Calculated properties

We ran MACE-MPA-0 (machine-learned potential) on Ag2 In9 Pb1 (P1) (dopant pair: middle) and found that its pair association energy (negative favors association) is -0.031 eV.
We ran GGA-PBEsol on Co1 Cr3 (Cmcm) (remark: doubtful) and found that its formation energy from the elements is 0.10 eV atom⁻¹.